Calculated properties

single N-for-O substitution in a low-density model of amorphous InGaZnO₄ at 4.75 g/cm³, O site whose first shell was Ga (1.84, 2.02 Å), In (2.25 Å) and Zn (2.35 Å), electron chemical potential at the CBM, atomic chemical potentials set by ½N₂ and ½O₂; HSE06 (relaxed in HSE06) (remark: a learned potential made the glass; not checked against measurements, and a related check on crystals missed; one site in one model); formation energy in charge state +1 5.57 eV; formation energy in charge state 0 4.69 eV; formation energy in charge state -1 3.68 eV
RuCp(CO) adsorbed on Ru(10-15); optB88-vdW//rev-vdW-DF2 (remark: the same calculation in rev-vdW-DF2 missed its lab check); formation energy relative to Ru(s), CH₄(g), H₂O(g) and H₂(g) 4.20 eV
NH₂_ads on molybdenum (321); r2SCAN+rVV10//rev-vdW-DF2 (remark: the same calculation in rev-vdW-DF2 missed its lab check); E_f (vs. NH₃(g), H₂(g)) -1.87 eV
Ir(C2H4)2Cp adsorbed on Ir(111); rev-vdW-DF2 (remark: this method missed its lab check); formation energy (against Ir(C2H4)2Cp(g)) -1.07 eV; energy of formation from Ir(s), CH₄(g) and H₂(g) 9.72 eV
peroxide-type STH defect (q = +2) in a-InGaZnO (In/Ga/Zn = 5/1/3), on atoms up to a few Å from a valence-band-edge O atom initially bound to Zn at 2.00 Å and to In at 2.09 and 2.14 Å, Fermi energy at the conduction band edge, with respect to the perfect film; HISS (remark: a learned potential made the glass; not checked against measurements, and a related check on crystals missed; one site in one model); formation energy in charge state +2 3.39 eV
PH on Co/Si-terminated CoSi(100); rev-vdW-DF2 (remark: this method missed its lab check; some starts fell apart, so it may be short-lived); E_f (vs. PH₃(g), H₂(g)) -1.14 eV
Rh(211) with adsorbed cyclo-CH₂CHCHCHCHCH; optB88-vdW//rev-vdW-DF2 (remark: the same calculation in rev-vdW-DF2 missed its lab check); E_f (vs. CH₄(g), H₂(g)) 3.90 eV
MoNF₂ on Mo/N-terminated β-Mo₂N(001); RPBE//rev-vdW-DF2 (remark: the same calculation in rev-vdW-DF2 missed its lab check); formation energy relative to Mo(s), HF(g), NH₃(g) and H₂(g) -1.34 eV
Ti(NH3)I4 adsorbed on N/Ti-terminated TiN(100); optB88-vdW//rev-vdW-DF2 (remark: the same calculation in rev-vdW-DF2 missed its lab check); formation energy relative to Ti(s), HI(g), NH₃(g) and H₂(g) -9.58 eV
Ni(Me-amd) adsorbed on Si-terminated NiSi2(111), Me-amd: N,N'-dimethylacetamidinate; r2SCAN+rVV10//rev-vdW-DF2 (remark: the same calculation in rev-vdW-DF2 missed its lab check); formation energy relative to Ni(s), CH₄(g), NH₃(g) and H₂(g) 2.81 eV
Al(N(CH3)2) adsorbed on Al/Co-terminated CoAl(110); RPBE//rev-vdW-DF2 (remark: the same calculation in rev-vdW-DF2 missed its lab check); formation energy relative to Al(s), CH₄(g), NH₃(g) and H₂(g) 0.81 eV
an interstitial O2 molecule in amorphous Ga-Zn oxide (Ga:Zn = 1:5), at a site beside a void where it rests at charge 0 as a triplet O2 molecule, with O bonded to no metal, and O bonded to Zn at 2.38 Å, Fermi level at the conduction band minimum, against O2 gas; HSE (remark: a learned potential made the glass; not checked against measurements, and a related check on crystals missed; without dispersion; one site in one model; includes a lasting rearrangement of the glass); formation energy in charge state -2 -1.36 eV
adsorbed OSiO on Si-terminated C54-TiSi₂(111); r2SCAN+rVV10//rev-vdW-DF2 (remark: the same calculation in rev-vdW-DF2 missed its lab check); formation energy referenced to gas-phase H₂O, SiH₄ and H₂ -2.05 eV
Ta(NH2)F3 adsorbed on N-terminated ε-TaN(10-11); optB88-vdW//rev-vdW-DF2 (remark: the same calculation in rev-vdW-DF2 missed its lab check); formation energy relative to Ta(s), HF(g), NH₃(g) and H₂(g) -7.60 eV
NiF/δ-Ni₂Si(100) (Ni-terminated, axes b < a < c); r2SCAN+rVV10//rev-vdW-DF2 (remark: the same calculation in rev-vdW-DF2 missed its lab check); energy of formation from Ni(s), HF(g) and H₂(g) -0.25 eV
surface-bound TaBr on silicon-terminated TaSi₂(10-12); RPBE//rev-vdW-DF2 (remark: the same calculation in rev-vdW-DF2 missed its lab check); energy of formation from Ta(s), HBr(g) and H₂(g) -1.67 eV